Simulation summary

Compound & Space group & Functional & Remark & ΔH$_{mix}$ relative to Ba$_5$Se$_4$Te (I4/m) and Ba$_5$S$_4$Te (I4/m) [meV atom⁻¹] \\
\hline
Ba$_5$Se$_2$S$_2$Te & Cm, No. 8 & PBE0 & doubtful: it includes the strain energy of another functional's geometry & 3.558 \\
Ba$_5$SeS$_3$Te & Cm, No. 8 & r2SCAN meta-GGA & - & 2.740 \\